Simulation summary

Within HSE03, a sheet of HfSbTe4 in C2/m (1 layer) is found to have a calculated electronic band gap of 0.0 eV.

The (110) facet of Al1 Ir1 Rh1 Zn1 in F-43m, no. 216 (slab thickness = 8.4 Å) was studied in HSE06, where its calculated electronic band gap equals 0.0 eV.

A sheet of Nb2Mo3S7Se3 in Cm (2 layers) was studied in rVV10, where its calculated electronic band gap equals 0.0 eV.

Within HSE12s+SOC, a (100) thin film of Au5 Pd4 (thickness ≈ 8 Å, indexed as {110} in the underlying cubic cell) is found to have a calculated electronic band gap of 0.0 eV.

Au2 Ba2 Ge1 Mg2 Si3 in C2, no. 5 was studied in r2SCAN, where its calculated electronic band gap equals 0.0 eV.

The (100) facet of Mg1 Pb2 S1 Se2 in Imm2, no. 44 (slab thickness = 8.1 Å) was studied in HSE06, where its calculated electronic band gap equals 2.1 eV.

Within HISS, As2 La1 U1 in P4/mmm, no. 123 is found to have a calculated electronic band gap of 0.0 eV.

Within PBEsol+SOC, MgSc2Si2 in P4/mbm is found to have a calculated electronic band gap of 0.0 eV.